{"formula": "Bi2 Ca1 Te4", "sg": "R3̄m", "xc": "HSE06 with spin-orbit coupling", "narrowing of HSE06's band gap by spin-orbit coupling [eV]": 0.95}
{"formula": "Bi2SnTe4", "sg": "R-3m", "xc": "HSE06 with spin-orbit coupling", "narrowing of HSE06's band gap by spin-orbit coupling [eV]": 0.83}